Simulation summary

r²SCAN predicts that LaFe2Ge2 (I4/mmm) has a second-highest principal plasma energy divided by the highest of 0.90, a solar absorptivity of a planar surface of 49 %, a visible light transmittance of a film 10 nm thick of 31 %, a localized surface plasmon resonance quality factor −ε1/ε2 at 633 nm of 0.00, a 633 nm reflectivity of 45 % and a 633 nm reflectivity contrast between light polarizations of 2 points.
rev-vdW-DF2 gives Bi3AsTe3S3 (R3m) a mean atomic volume of 29 Å3/atom.
r²SCAN predicts that Zr₂Nb₂C₃ (R3̄m) has a mean atomic volume of 14 Å3/atom.
r²SCAN gives DyIr₂Si₂ (I4/mmm) (remark: 4f moments left out) a net magnetic moment μ of 0.0 Bohr magnetons per atom.
r2SCAN+rVV10 predicts that the (0001) surface of Sb2S3 (R-3m) has a γ_surf of 0.1 J/m^2.
r²SCAN predicts that Ru₃Os (P6₃/mmc) has a mass density of 15.05 g/cm³, an energy above the lowest-energy combination of other phases of 0 meV/atom, a cohesive energy (E_coh) of 6.76 eV per atom and a D(EF) of 0.68 per eV per atom.
r²SCAN predicts that CaTi₂N₃ (P3̄m1) has a r2SCAN logarithmically averaged phonon energy ħω_log of 29.0 meV, an intrinsic London penetration depth calculated with r²SCAN of 68 nm, an intrinsic coherence length ξ0 from r²SCAN of 30 nm, a spread of SC gap Δ(k) over the FS, r2SCAN of 22 % and a twice the first moment of the Eliashberg function α²F(ω) in r2SCAN of 1086 meV².
r2SCAN+rVV10 gives BiSb₂S₃ (P3̄m1) a visible light transmittance of a film 10 nm thick of 24 %, a localized surface plasmon resonance quality factor −ε1/ε2 at 1550 nm of 0.00, a 1550 nm reflectivity of 40 % and a 1550 nm reflectivity contrast between light polarizations of 0 points.